Calculations on vanadium beryllide [I4/mmm, No. 139] with r²SCAN yield a states at the Fermi level of 0.14 per eV per atom.